At the HSE level, a V_O–H complex near the m-HfO2(001)/a-SiO2 interface (0.6 Å into the amorphous SiO2 from interface 1) (remark: one site in one model; shallow levels aren't counted; the passivant doesn't stay bonded at the defect; a nearby site is lower; a lower state of another sort isn't counted; includes a wider rearrangement of the stack; its rebonding leaves an atom further out short of a bond) shows a lowest-energy charge state with the Fermi level at the valence-band maximum of monoclinic HfO2 of 3 e and an equilibrium charge state q for EF at the monoclinic HfO2 CBM of -1 e.